Calculated properties

According to optB88-vdW//rev-vdW-DF2, MoF3 [R-3c] (remark: has imaginary modes; open d shells are described poorly without a U; on a k-mesh that can miss the band edges) has a calculated band gap of 1.6 eV.
At the HSE06 on r2SCAN+rVV10 geometries level, the 180° domain wall on the (31$\bar{4}$0) plane in wurtzite MgTe (an IDB* with a kink every 3½ cells, whose step moves those kinks, at -3% biaxial strain across the polar axis) (remark: not checked against measurements; small changes of the gap are unreliable) shows a calculated band gap (of a single domain, on the supercell's k-mesh) of 3.3 eV, a calculated band gap (with the walls, on the supercell's k-mesh) of 3.3 eV, a valence band edge relative to a single domain's of 0.00 eV and a conduction band edge relative to a single domain's of 0.04 eV.
According to LDA, vacancy-compensated antipolar Pbca-HfO$_2$ (12.5 cation% La, 6.25 cation% Ti, 3.12% of O sites vacant) (stress-free, one quasi-random Hf26La4Ti2O62 cell) (remark: not checked against measurements) has a calculated band gap (counting any defect levels) of 3.2 eV.
According to HSE06 on r2SCAN+rVV10 geometries, La,Nb-codoped polar orthorhombic ZrO$_2$ (Pca2₁) with 6.25% La and 6.25% Nb on the cation sites (stress-free, one quasi-random Zr28La2Nb2O64 cell, uniform polarization reversal with oxygen crossing the cation planes, through Pbcm) has a calculated band gap (at the transition state) of 4.7 eV.